When the product adduct in the gas-phase ligand-exchange reaction of SiHBr3 with AlH3 to give SiH2Br2 and AlH2Br (singlet) is calculated with PBE0-D3(BJ)//ωB97X-D3(BJ) (remark: not checked against measurements), the enthalpy change from the free reactants at 298 K is -114.5 kJ/mol.
We ran PBE0-D3(BJ)//ωB97X-D3(BJ) on the pre-reaction complex of the gas-phase ligand exchange HfH3I + BH3 → HfH4 + BH2I (singlet) (remark: not checked against measurements) and found that its enthalpy change from the free reactants at 298 K is -260.0 kJ/mol.
We ran PW6B95-D3(BJ)//ωB97X-D3(BJ) on the product adduct in the gas-phase ligand-exchange reaction of InH(CH3)2 with BH3 to give InH2(CH3) and BH2CH3 (singlet) (remark: not checked against measurements) and found that its enthalpy change from the free reactants at 298 K is -149.7 kJ/mol.
We ran PBE0-D3(BJ)//ωB97X-D3(BJ) (ωB97X-V for some structures) on an intermediate of the gas-phase ligand exchange Mo(N(CH3)2)4 + AlH3 → MoH(N(CH3)2)3 + AlH2(N(CH3)2) (singlet, with both the old and the new bonds) (remark: not checked against measurements) and found that its enthalpy change from the free reactants at 298 K is -166.4 kJ/mol.
We ran r²SCAN-D4//ωB97X-D3(BJ) on the reactant complex of the gas-phase oxidative addition Rh(EtCp)(CO) + CH3CH2I → Rh(C2H5)(EtCp)I(CO) (singlet) (remark: not checked against measurements) and found that its enthalpy change from the free reactants at 298 K is -126.8 kJ/mol.
We ran PW6B95-D3(BJ)//ωB97X-D3(BJ) on the product adduct in the gas-phase ligand-exchange reaction of TaH2(CH3O)3 with AlH3 to give TaH3(CH3O)2 and AlH2(CH3O) (singlet) (remark: not checked against measurements) and found that its enthalpy change from the free reactants at 298 K is -166.8 kJ/mol.
We ran ωB97M-V//ωB97X-D3(BJ) on the reactant complex of the gas-phase oxidative addition Ir(hfac)(CO) + HCl → IrH(hfac)Cl(CO) (singlet; hfac: hexafluoroacetylacetonate) (remark: not checked against measurements) and found that its enthalpy change from the free reactants at 298 K is -110.3 kJ/mol.
We ran ωB97M-V//ωB97X-D3(BJ) on the encounter complex in the gas-phase protolytic reaction of Nb(NH2)3Cl2 with NH3 yielding Nb(NH2)4Cl and HCl (singlet) (remark: not checked against measurements) and found that its enthalpy change from the free reactants at 298 K is -82.8 kJ/mol.